DFT results

orthorhombic lithium metaarsenate (LiAsO3) (No. 70)
functional: r2SCAN
magnetization M: 0.00 μ_B/atom

rhombohedral Ra2FeTiO6 (No. 166)
functional: r2SCAN
magnetization M: 0.00 μ_B/atom

orthorhombic KPdAs3 (No. 63)
functional: HSEsol
magnetization M: 0.00 μ_B/atom

monoclinic EuB2O3F2 (No. 4)
functional: r2SCAN
remark: the magnetic order is undecided
magnetization M: 0.88 μ_B/atom

Ni3S2 (Pc)
functional: r2SCAN
magnetization M: 0.00 μ_B/atom

hexagonal cesium orthoborate (Cs3BO3) (No. 176)
functional: r2SCAN+rVV10
magnetization M: 0.00 μ_B/atom

tetragonal CsK4Cl5 (No. 129)
functional: r2SCAN+rVV10
magnetization M: 0.00 μ_B/atom

α-antimony(III) telluride
functional: r2SCAN+rVV10
magnetization M: 0.00 μ_B/atom

tetragonal ScHfIr6 (No. 123)
functional: r2SCAN
magnetization M: 0.00 μ_B/atom

monoclinic CaGeOsO5 (No. 15)
functional: r2SCAN
magnetization M: 0.00 μ_B/atom

tetragonal tungsten oxydichloride (WOCl2) (No. 136)
functional: r2SCAN+U
remark: the magnetic order is undecided
magnetization M: 0.50 μ_B/atom

Sr2OTe (I-42d)
functional: HSE06
magnetization M: 0.00 μ_B/atom